According to rVV10, In2Bi2Se5 (P-3m1, trigonal) (-4.5% biaxial strain in the (0001) plane) has an average volume per atom of 27.3 Å³ per atom.
According to DFT (r2SCAN), In4GaP4Bi (Imm2, orthorhombic) has an average volume per atom of 26.8 Å³ per atom.